Compound  Symmetry  Theory  Remark  Result
Sb4AsTe7  P-3m1  r2SCAN+rVV10  elastically unstable  elastic stiffness constant C11 44.9 GPa; elastic stiffness constant C12 50.3 GPa; elastic stiffness constant C13 25.4 GPa; elastic stiffness constant C33 35.7 GPa; elastic stiffness constant C44 12.5 GPa; elastic stiffness constant C14 -2.6 GPa
CoMn2Te4  C2/m  DFT (r2SCAN)  -  elastic stiffness constant C11 93.5 GPa; elastic stiffness constant C12 37.2 GPa; elastic stiffness constant C13 37.9 GPa; elastic stiffness constant C22 98.3 GPa; elastic stiffness constant C23 41.9 GPa; elastic stiffness constant C33 87.5 GPa
Zr3NiPd3As4  Pm  DFT (r2SCAN)  -  elastic stiffness constant C46 -0.8 GPa
Ag3Zr2F14  P-1  DFT (r2SCAN)  -  elastic stiffness constant C44 32.4 GPa; elastic stiffness constant C55 30.1 GPa; elastic stiffness constant C66 53.8 GPa; elastic stiffness constant C14 11.2 GPa; elastic stiffness constant C15 2.6 GPa; elastic stiffness constant C16 -2.5 GPa
Cu2BeGeS4  I-42m  DFT (r2SCAN)  -  elastic stiffness constant C11 124 GPa; elastic stiffness constant C12 70.0 GPa; elastic stiffness constant C13 69.7 GPa; elastic stiffness constant C33 130 GPa; elastic stiffness constant C44 58.7 GPa; elastic stiffness constant C66 58.7 GPa
Zn2Mn9O13  P-1  r2SCAN+U  -  elastic stiffness constant C45 -5.2 GPa; elastic stiffness constant C46 1.4 GPa; elastic stiffness constant C56 2.1 GPa
CuC5NH5Cl3  P-1  r2SCAN+rVV10  -  elastic stiffness constant C11 25.4 GPa; elastic stiffness constant C12 19.5 GPa; elastic stiffness constant C13 16.9 GPa; elastic stiffness constant C22 52.4 GPa; elastic stiffness constant C23 32.2 GPa; elastic stiffness constant C33 48.7 GPa
TiPt5Sb  P4/mmm  DFT (r2SCAN)  -  elastic stiffness constant C11 272 GPa; elastic stiffness constant C12 169 GPa; elastic stiffness constant C13 157 GPa; elastic stiffness constant C33 278 GPa; elastic stiffness constant C44 41.5 GPa; elastic stiffness constant C66 122 GPa